PBEsol gives the band of the antisymmetric Si-C stretch of CH3 bonded to Si (mixed with the rock of CH3 bonded to Si; one mode per cell) at the reacting site after the step O-H* + SiMe3(NMe2) → O-SiMe3* + HNMe2 on α-cristobalite SiO₂(101) surface with 2.4 trimethylsiloxy and 2.4 OH groups per nm² (supercell cross-section 1.6 nm²) (remark: not checked against measurements; one of several forms of this termination; the product may have lower forms) an infrared intensity (per cell, field normal to the surface) of 0.4 km/mol. PBEsol gives the band of the bend of GeH bonded to Si (one mode per cell) at the reacting site after the step GeH3* → GeH* + H2(g) (at two bonded surface atoms (Si-GeH3 and Si-H)) on otherwise H-passivated (110) surface of Si (supercell cross-section 1.3 nm²) (remark: not checked against measurements; the product may have lower forms) an infrared intensity (per cell, field normal to the surface) of 0.9 km/mol.